1. (001) BaCu$_{2}$O$_{2}$ surface (#141): r²SCAN+rVV10 surface energy 0.95 J m-2
2. (121) Ba$_{5}$SiI$_{4}$ surface (#87): DFT (r2SCAN) surface energy 0.34 J m-2
3. (10$\bar{1}$1) Sc$_{2}$TlC surface (#194): r²SCAN+rVV10 surface energy 1.49 J m-2
4. (110) ZrNb$_{2}$H$_{6}$ surface (#71): r²SCAN+rVV10 surface energy 1.49 J m-2
5. Mn$_{3}$O$_{5}$(OH) (#62), (201) surface: DFT (r2SCAN) surface energy 0.73 J m-2
6. (010) InAl$_{2}$P$_{3}$ surface (#44): DFT (r2SCAN) surface energy 0.90 J m-2
7. CaCe2ThN4 (Cmmm), (010) surface: DFT (r2SCAN) surface energy 0.81 J m-2
8. (101) Ag$_{2}$CdSiTe$_{4}$ surface (#121): DFT (r2SCAN) surface energy 0.31 J m-2
9. (010) ScP$_{3}$O$_{9}$ surface (#9): DFT (r2SCAN) surface energy 1.46 J m-2
10. (100) Ca$_{2}$Bi$_{2}$O$_{5}$ surface (#2): r²SCAN+rVV10 surface energy 0.61 J m-2
11. ScNiGe (Pnma), (201) surface, no spin: DFT (r2SCAN) surface energy 1.65 J m-2
12. (11$\bar{2}$3) Pb$_{2}$ZrTiO$_{6}$ surface (#146): DFT (r2SCAN) surface energy 0.99 J m-2
13. (100) MgZr$_{8}$ surface (#63): DFT (r2SCAN) surface energy 1.64 J m-2
14. VReBe4 (F-43m), (110) surface: DFT (r2SCAN) surface energy 3.50 J m-2
15. (103) Pt$_{2}$Sn surface (#139): DFT (r2SCAN) surface energy 1.25 J m-2
16. Ta4Ru (R-3m), (01-12) surface: DFT (r2SCAN) surface energy 2.93 J m-2